- TiSi2 in Fddd, no. 70, Be diffusing by the vacancy mechanism, on Si's site, paired with a vacancy of Si, axes a < b < c: r²SCAN (remark: not checked against measurements; activation energies built on it missed their lab check) migration barrier (in all three dimensions) 0.73 eV, top of the highest hop in which the guest moves (above the lowest guest-vacancy pair) 0.73 eV